r²SCAN predicts that NaPO3 (space group P-1, triclinic) (300 K) has a phonon thermal conductivity along the a axis of 3.3 W/mK, a lattice thermal conductivity along the b axis of 1.4 W/mK and a c-axis lattice thermal conductivity of 1.3 W/mK.

r²SCAN predicts that Na2ZnPO5H (space group P21/c, monoclinic) (300 K) has a lattice thermal conductivity (kL) of 1.6 W/mK, an isotopically pure lattice thermal conductivity of 1.6 W/mK, a phonon thermal conductivity κph in grains of size 100 nm of 1.4 W/mK, a thermal diffusivity due to phonons of 0.67 mm²/s and a specific-heat-weighted anharmonic phonon linewidth in percent of frequency of 4.4.

r²SCAN+rVV10 gives AuSiF6 (space group P-1, triclinic) (300 K) a lattice thermal conductivity (kL) of 3.6 W/mK, an isotopically pure lattice thermal conductivity of 3.6 W/mK, a phonon thermal conductivity κph in grains of size 100 nm of 2.8 W/mK, a thermal diffusivity due to phonons of 1.3 mm²/s and a specific-heat-weighted anharmonic phonon linewidth in percent of frequency of 2.8.

r²SCAN predicts that rhombohedral TaAgO3 (space group R3c, rhombohedral) (300 K) has a phonon thermal conductivity along the a axis of 4.1 W/mK, a lattice thermal conductivity along the b axis of 4.1 W/mK and a c-axis lattice thermal conductivity of 4.3 W/mK.

r²SCAN gives IrAs3 (space group Im-3, cubic) (300 K) a lattice thermal conductivity (kL) of 25 W/mK, a phonon thermal conductivity κph in grains of size 100 nm of 8.7 W/mK, a thermal diffusivity due to phonons of 13 mm²/s, a percentage contribution of four-phonon processes to the scattering of heat-carrying phonons of 2 and a tunnelling contribution as a percentage of thermal conductivity of 1. In experiments on it, the thermal conductivity is 9 W/(m K) (skutterudite, 300 K).

r²SCAN gives CaMg2(PO4)2 (space group P-3) (at 600 K) a phonon thermal conductivity along the a axis of 2.1 W/mK, a lattice thermal conductivity along the b axis of 2.1 W/mK and a c-axis lattice thermal conductivity of 1.9 W/mK.

r²SCAN predicts that MgS2O7 (space group P-1, triclinic) (300 K) has a lattice thermal conductivity (kL) of 2.8 W/mK, an isotopically pure lattice thermal conductivity of 2.8 W/mK, a phonon thermal conductivity κph in grains of size 100 nm of 2.4 W/mK, a thermal diffusivity due to phonons of 1.5 mm²/s and a specific-heat-weighted anharmonic phonon linewidth in percent of frequency of 1.9.

r²SCAN gives TiSnO4 (space group I41md) (at 300 K) a phonon thermal conductivity along the a axis of 3.8 W/mK, a lattice thermal conductivity along the b axis of 3.8 W/mK and a c-axis lattice thermal conductivity of 3.3 W/mK.